## Pb1 Se3 Sn1 Zn1 (I4mm, tetragonal), under 2 GPa
r2SCAN meta-GGA results
volume: 25.1 Å³ per atom

## Ge3 Mg4 Se5 Te2 (R3m, rhombohedral), -1% (0001) biaxial strain
mBEEF results
mean electron effective mass: 0.26 electron masses

## LiCdCl3 (C2/m)
PET-MAD-S 1.6+D3(BJ) (machine-learned potential) results
lowest optical phonon at the zone centre (negative if imaginary): 27.59 cm⁻¹

## Co5 W1 (Cmmm, orthorhombic)
DFT (PBEsol) results
net magnetic moment: 0.62 μB per atom